[DD-r²SCAN] monoclinic HfO₂ (space group P2₁/c), Hg substituting for Hf (Hg_Hf), spin-polarized, total moment 1 μB at charge state -3 and 0 μB at charge state -4, not the lowest-energy structure but a metastable one at charge state -4 (remark: one charge is never the lowest (negative U); one vibration describes it poorly; such barriers missed their lab check, and real ones can be far lower): classical barrier to electron trapping by the defect in charge state -3, from configuration-coordinate curves = 0.20 eV, non-radiative electron-capture barrier by Marcus theory, starting from charge state -3 = 0.07 eV